formula; case; method; remark; net growth per cycle (GPC) of Pt at 200 °C [atoms/nm²]; net growth per cycle (GPC) of Si at 200 °C [atoms/nm²]; net growth per cycle (GPC) of Pt at 300 °C [atoms/nm²]; net growth per cycle (GPC) of Si at 300 °C [atoms/nm²]; net growth per cycle (GPC) of Pt at 400 °C [atoms/nm²]; net growth per cycle (GPC) of Si at 400 °C [atoms/nm²]
PtSi deposition on the Si-terminated (011) face of PtSi (indexed with b < a < c) by thermal ALD with successive exposures to Pt(CH2CHCH2)2, SiH4 and H2; doses: 10 Pa for 2 s then 100 Pa for 10 s then 100 Pa for 10 s, with 5 s purges; a mean-field microkinetic model on r2SCAN+rVV10//rev-vdW-DF2 (worse than guessing on published processes); "this model missed its lab check; growth from the precursor alone may be false; the model has no sink for the precursor's carbon, so any that stays limits growth; saturation is unsure, as dense layers rebuild the surface; self-limited growth, with solid SiC favoured"; 0.57; 0.41; 1.4; 1.3; 4.2; 4.2